r2SCAN+rVV10 run on non-crystalline Si₃N₄ with 4.3 surface NH₂ and 4.3 surface NH per square nanometer, reaction N-H* + Ru(tmm)(CO)3 → N-Ru(CO)3(tmm·H)* (Ru(tmm)(CO)3 = tricarbonyl(trimethylenemethane)ruthenium) at a full inhibitor layer of pivalic acid (bound by tBuCOOH + NH2* → C5H9O2* + NH3; 3.4 per nm²), less one molecule per cell,, 1.16 nm² supercell (remark: not checked against measurements; from a constrained structure, not a true saddle; its edge-sharing tetrahedra may be unusually reactive; one patch of a glass that a learned potential made; the slab has a lower form) finished: energy of the transition state with respect to the separated reactants = 1.42 eV, barrier height measured from the adsorbed state = 2.14 eV, ΔE‡ shift of the TS level by the inhibitor (inhibited − uninhibited, best site on each) = 1.04 eV
rev-vdW-DF2//r2SCAN+rVV10 run on amorphous SiO₂ with 4.1×10¹⁴ OH/cm², reaction O-H* + Hf(MeCp)2Me(OMe) → O-Hf(MeCp)2(OMe)* + CH4 (Hf(MeCp)2Me(OMe) = methoxo(methyl)bis(methylcyclopentadienyl)hafnium) at a full inhibitor layer of acetic acid (bound by AcOH + OH* → C2H3O2* + H2O; 3.4 per nm²), 1.45 nm² supercell (remark: not checked against measurements; one patch of a glass that a learned potential made; the slab has a lower form) finished: energy of the transition state with respect to the separated reactants = 0.97 eV, barrier height measured from the adsorbed state = 1.73 eV, ΔE‡ shift of the TS level by the inhibitor (inhibited − uninhibited, best site on each) = 1.69 eV
r2SCAN+rVV10 run on HfSiO₄ in non-crystalline form, reaction Si-O + H2O → Si-OH + H-O of one molecule with one Si-O bond, lowest value found among bonds of this type (remark: barely checked against measurements; a learned potential made the glass; probably about 0.2 eV too low, to judge by coupled cluster on molecules; the search is unsure in glasses with a metal; the attacked bond doesn't fully break) finished: E(TS) − E(free molecule) − E(empty glass) = -0.43 eV
optB88-vdW//r2SCAN+rVV10 run on clean (0001) surface of ruthenium, reaction [C5H7O2]* + Ru(chd)(CO)3 → [C5H7O2]Ru(chd)(CO)2* + CO (Ru(chd)(CO)3 = tricarbonyl(1,3-cyclohexadiene)ruthenium) at a full inhibitor layer of acetylacetone (enol) (bound by Hacac → C5H7O2* + ½ H2; 2.5 per nm²), less one molecule per cell,, 1.57 nm² supercell (remark: not checked against measurements; an unconfirmed saddle) finished: energy of the transition state with respect to the separated reactants = -0.26 eV, barrier height measured from the adsorbed state = 2.21 eV